First-principles data

## Hf2MoTe2 in I4/mmm, spin-orbit: if heavy
the Boltzmann equation for a metal (on r²SCAN's electron-phonon coupling, with PBEsol's spin-orbit correction) results
r2SCAN electron-phonon resistivity at room temperature, SOC-corrected where applicable: 108.32 μΩ cm
smallest principal value of the phonon-limited resistivity tensor at room temperature: 76.29 μΩ cm
electrical resistivity anisotropy ratio (max/min): 8.81
r2SCAN electron mean free path at room temperature, including any spin-orbit correction: 3.3 nm
electron transport relaxation time τtr at room temperature (Drude model, r2SCAN, incl. any SOC correction): 6.8 fs
ρ(300 K) for 8 nm × 8 nm wire (r2SCAN, SOC-corrected where applicable): 92.9 μΩ cm

## Mg2PtCu in Fm-3m, spin-orbit: if heavy
the Boltzmann equation for a metal (on r²SCAN's electron-phonon coupling, with PBEsol's spin-orbit correction) results
r2SCAN electron-phonon resistivity at room temperature, SOC-corrected where applicable: 6.51 μΩ cm
lowest principal value of ρe-ph at room temperature from r2SCAN with any correction for spin-orbit interaction: 6.51 μΩ cm
resistivity anisotropy ρ_max/ρ_min (r2SCAN, with any spin-orbit correction): 1.00
r2SCAN electron mean free path at room temperature, including any spin-orbit correction: 16.1 nm
Drude relaxation time at room temperature: 13.6 fs
ρ(300 K) for 8 nm × 8 nm wire (r2SCAN, SOC-corrected where applicable): 18.2 μΩ cm

## Ni2GaGe in Pmm2, spin-orbit: if heavy
phonons alone in r²SCAN, at 300 K results
r2SCAN electron-phonon resistivity at room temperature, SOC-corrected where applicable: 14.44 μΩ cm
r2SCAN electron mean free path at room temperature, including any spin-orbit correction: 9.3 nm

## CoGe in P-62m, spin-orbit: if heavy
phonons alone in r²SCAN, at 300 K results
r2SCAN electron-phonon resistivity at room temperature, SOC-corrected where applicable: 6.44 μΩ cm
r2SCAN electron mean free path at room temperature, including any spin-orbit correction: 18.3 nm

## Lu3NiC4 in Immm, spin-orbit: if heavy
the Boltzmann equation for a metal (on r²SCAN's electron-phonon coupling, with PBEsol's spin-orbit correction) results
r2SCAN electron-phonon resistivity at room temperature, SOC-corrected where applicable: 43.95 μΩ cm
smallest principal value of the phonon-limited resistivity tensor at room temperature: 26.28 μΩ cm
electrical resistivity anisotropy ratio (max/min): 3.98
r2SCAN electron mean free path at room temperature, including any spin-orbit correction: 7.3 nm
electron transport relaxation time τtr at room temperature (Drude model, r2SCAN, incl. any SOC correction): 15.0 fs
ρ(300 K) for 8 nm × 8 nm wire (r2SCAN, SOC-corrected where applicable): 35.0 μΩ cm

## MgTi2ZnAl4 in Pmmm, spin-orbit: if heavy
phonons alone in r²SCAN, at 300 K results
r2SCAN electron-phonon resistivity at room temperature, SOC-corrected where applicable: 10.08 μΩ cm
r2SCAN electron mean free path at room temperature, including any spin-orbit correction: 17.4 nm

## ordered Hf0.5Ti0.5Ru in Fm-3m, spin-orbit: if heavy
the Boltzmann equation for a metal (on r²SCAN's electron-phonon coupling, with PBEsol's spin-orbit correction) results
r2SCAN electron-phonon resistivity at room temperature, SOC-corrected where applicable: 8.23 μΩ cm
lowest principal value of ρe-ph at room temperature from r2SCAN with any correction for spin-orbit interaction: 8.23 μΩ cm
resistivity anisotropy ρ_max/ρ_min (r2SCAN, with any spin-orbit correction): 1.00
r2SCAN electron mean free path at room temperature, including any spin-orbit correction: 48.6 nm
electron transport relaxation time τtr at room temperature (Drude model, r2SCAN, incl. any SOC correction): 62.7 fs
ρ(300 K) for 8 nm × 8 nm wire (r2SCAN, SOC-corrected where applicable): 46.5 μΩ cm

## AcMg2Al2 in I4/mmm, spin-orbit: if heavy
the Boltzmann equation for a metal (on r²SCAN's electron-phonon coupling, with PBEsol's spin-orbit correction) results
r2SCAN electron-phonon resistivity at room temperature, SOC-corrected where applicable: 17.98 μΩ cm
lowest principal value of ρe-ph at room temperature from r2SCAN with any correction for spin-orbit interaction: 16.30 μΩ cm
resistivity anisotropy ρ_max/ρ_min (r2SCAN, with any spin-orbit correction): 1.39
r2SCAN electron mean free path at room temperature, including any spin-orbit correction: 13.9 nm
electron transport relaxation time τtr at room temperature (Drude model, r2SCAN, incl. any SOC correction): 18.1 fs
ρ(300 K) for 8 nm × 8 nm wire (r2SCAN, SOC-corrected where applicable): 45.1 μΩ cm

## Pt2Ag5H4 in Cmmm, spin-orbit: if heavy
the Boltzmann equation for a metal (on r²SCAN's electron-phonon coupling, with PBEsol's spin-orbit correction) results
r2SCAN electron-phonon resistivity at room temperature, SOC-corrected where applicable: 5.53 μΩ cm
smallest principal value of the phonon-limited resistivity tensor at room temperature: 3.73 μΩ cm
electrical resistivity anisotropy ratio (max/min): 18.18
r2SCAN electron mean free path at room temperature, including any spin-orbit correction: 31.1 nm
electron transport relaxation time τtr at room temperature (Drude model, r2SCAN, incl. any SOC correction): 27.8 fs
ρ(300 K) for 8 nm × 8 nm wire (r2SCAN, SOC-corrected where applicable): 17.1 μΩ cm

## ScZr2B4N in R3m, spin-orbit: if heavy
phonons alone in r²SCAN, at 300 K results
r2SCAN electron-phonon resistivity at room temperature, SOC-corrected where applicable: 11.57 μΩ cm
r2SCAN electron mean free path at room temperature, including any spin-orbit correction: 26.1 nm

## YTh2H6 in P-3m1, spin-orbit: if heavy
the Boltzmann equation for a metal (on r²SCAN's electron-phonon coupling, with PBEsol's spin-orbit correction) results
r2SCAN electron-phonon resistivity at room temperature, SOC-corrected where applicable: 11.85 μΩ cm
lowest principal value of ρe-ph at room temperature from r2SCAN with any correction for spin-orbit interaction: 11.06 μΩ cm
resistivity anisotropy ρ_max/ρ_min (r2SCAN, with any spin-orbit correction): 1.25
r2SCAN electron mean free path at room temperature, including any spin-orbit correction: 21.3 nm
electron transport relaxation time τtr at room temperature (Drude model, r2SCAN, incl. any SOC correction): 37.3 fs
ρ(300 K) for 8 nm × 8 nm wire (r2SCAN, SOC-corrected where applicable): 40.5 μΩ cm

## ordered Hf0.5Zr0.5Ru in Fm-3m, spin-orbit: if heavy
the Boltzmann equation for a metal (on r²SCAN's electron-phonon coupling, with PBEsol's spin-orbit correction) results
r2SCAN electron-phonon resistivity at room temperature, SOC-corrected where applicable: 6.48 μΩ cm
lowest principal value of ρe-ph at room temperature from r2SCAN with any correction for spin-orbit interaction: 6.48 μΩ cm
resistivity anisotropy ρ_max/ρ_min (r2SCAN, with any spin-orbit correction): 1.00
r2SCAN electron mean free path at room temperature, including any spin-orbit correction: 41.6 nm
electron transport relaxation time τtr at room temperature (Drude model, r2SCAN, incl. any SOC correction): 45.1 fs
ρ(300 K) for 8 nm × 8 nm wire (r2SCAN, SOC-corrected where applicable): 35.8 μΩ cm

## PtAuTe2 in R3m, spin-orbit: if heavy
the Boltzmann equation for a metal (on r²SCAN's electron-phonon coupling, with PBEsol's spin-orbit correction) results
r2SCAN electron-phonon resistivity at room temperature, SOC-corrected where applicable: 16.69 μΩ cm
smallest principal value of the phonon-limited resistivity tensor at room temperature: 13.83 μΩ cm
electrical resistivity anisotropy ratio (max/min): 2.06
r2SCAN electron mean free path at room temperature, including any spin-orbit correction: 11.2 nm
electron transport relaxation time τtr at room temperature (Drude model, r2SCAN, incl. any SOC correction): 14.5 fs
ρ(300 K) for 8 nm × 8 nm wire (r2SCAN, SOC-corrected where applicable): 31.8 μΩ cm

## Mg4PdCu in I422, spin-orbit: if heavy
phonons alone in r²SCAN, at 300 K results
r2SCAN electron-phonon resistivity at room temperature, SOC-corrected where applicable: 6.20 μΩ cm
r2SCAN electron mean free path at room temperature, including any spin-orbit correction: 18.1 nm

## ScGeSi in Cmcm, spin-orbit: if heavy
phonons alone in r²SCAN, at 300 K results
r2SCAN electron-phonon resistivity at room temperature, SOC-corrected where applicable: 21.73 μΩ cm
r2SCAN electron mean free path at room temperature, including any spin-orbit correction: 6.1 nm

## Sc2GeSe2 in P4/nmm, spin-orbit: if heavy
phonons alone in r²SCAN, at 300 K results
r2SCAN electron-phonon resistivity at room temperature, SOC-corrected where applicable: 21.67 μΩ cm
r2SCAN electron mean free path at room temperature, including any spin-orbit correction: 12.0 nm